Task: estimate the HSE06 result for Ba<sub>3</sub>SnO [Imma, #74].
Answer: D<sub>calc</sub> 5.57 g/cm^3 and decomposition energy (negative if stable) -52 meV/atom

Q: What does r²SCAN+D4 give for Y<sub>3</sub>Cl<sub>7</sub> [P3m1, #156]?
A: The D<sub>calc</sub> is 2.80 g/cm^3 and the decomposition energy (negative if stable) is 155 meV/atom.

Task: estimate the r2SCAN result for HgWO<sub>4</sub> (mercury(II) tungstate) [C2/c, #15].
Answer: D<sub>calc</sub> 9.08 g/cm^3, decomposition energy (negative if stable) -29 meV/atom and crystal binding energy relative to isolated atoms 5.00 eV atom⁻¹
In the lab, HgWO4 (C2/c) shows a density of 9.212 g/cm³ (monoclinic).

Task: estimate the r2SCAN result for LiMg2Ni2Sb2 [R3m].
Answer: D<sub>calc</sub> 5.96 g/cm^3, crystal binding energy relative to isolated atoms 3.21 eV atom⁻¹ and density of states at the Fermi level 0.241 per eV per atom

Task: estimate the r²SCAN+rVV10 result for Cs2KO(NO2) [I4cm].
Answer: D<sub>calc</sub> 3.74 g/cm^3, decomposition energy (negative if stable) 46 meV/atom and crystal binding energy relative to isolated atoms 3.36 eV atom⁻¹

Task: estimate the r2SCAN result for Zr<sub>4</sub>Al<sub>3</sub> [P6/mmm, #191].
Answer: D<sub>calc</sub> 5.36 g/cm^3, crystal binding energy relative to isolated atoms 5.30 eV atom⁻¹ and density of states at the Fermi level 0.466 per eV per atom
Experiment gives it a density of 5.3 g/cm³.

Q: What does r²SCAN+rVV10 give for Bi5KTi3 [P6/mmm]?
A: The D<sub>calc</sub> is 7.75 g/cm^3, the decomposition energy (negative if stable) is -10 meV/atom, the crystal binding energy relative to isolated atoms is 3.48 eV atom⁻¹ and the density of states at the Fermi level is 0.54 per eV per atom.

Q: What does r²SCAN+rVV10 give for Tl<sub>2</sub>MgCl<sub>2</sub> [P-3m1, #164]?
A: The D<sub>calc</sub> is 6.24 g/cm^3, the decomposition energy (negative if stable) is 121 meV/atom, the crystal binding energy relative to isolated atoms is 3.05 eV atom⁻¹ and the density of states at the Fermi level is 0.35 per eV per atom.

Task: estimate the r2SCAN result for Pb<sub>3</sub>O<sub>2</sub>(CO<sub>3</sub>) [Pnma, #62].
Answer: D<sub>calc</sub> 8.07 g/cm^3, decomposition energy (negative if stable) 13 meV/atom and crystal binding energy relative to isolated atoms 4.75 eV atom⁻¹

Task: estimate the rev-vdW-DF2 result for ThSbTe [Immm].
Answer: D<sub>calc</sub> 8.26 g/cm^3, decomposition energy (negative if stable) 73 meV/atom and density of states at the Fermi level 0.33 per eV per atom

Task: estimate the r2SCAN result for CsTaO2F2 [P-62m].
Answer: D<sub>calc</sub> 5.90 g/cm^3, decomposition energy (negative if stable) -20 meV/atom and crystal binding energy relative to isolated atoms 5.95 eV atom⁻¹

Q: What does r²SCAN+rVV10 give for Ba<sub>2</sub>Pb [Pnma, #62]?
A: The D<sub>calc</sub> is 6.06 g/cm^3, the decomposition energy (negative if stable) is -92 meV/atom and the crystal binding energy relative to isolated atoms is 3.27 eV atom⁻¹.

Task: estimate the r²SCAN+rVV10 result for Li<sub>2</sub>PtH<sub>4</sub> [P4<sub>2</sub>/mnm, #136].
Answer: D<sub>calc</sub> 5.47 g/cm^3, decomposition energy (negative if stable) 11 meV/atom and crystal binding energy relative to isolated atoms 3.12 eV atom⁻¹

Q: What does PBEsol give for Pd2CuIn [P4/mmm]?
A: The D<sub>calc</sub> is 10.87 g/cm^3 and the density of states at the Fermi level is 0.22 per eV per atom.

Q: What does r²SCAN+rVV10 give for Hf<sub>3</sub>V<sub>2</sub>Si<sub>3</sub>C [P6<sub>3</sub>/mcm, #193]?
A: The D<sub>calc</sub> is 9.44 g/cm^3, the decomposition energy (negative if stable) is 7 meV/atom, the crystal binding energy relative to isolated atoms is 6.67 eV atom⁻¹ and the density of states at the Fermi level is 0.25 per eV per atom.

Q: What does r2SCAN give for Nb4CrGe3 [I4/mcm]?
A: The D<sub>calc</sub> is 8.27 g/cm^3, the decomposition energy (negative if stable) is -15 meV/atom, the crystal binding energy relative to isolated atoms is 5.57 eV atom⁻¹ and the density of states at the Fermi level is 0.50 per eV per atom.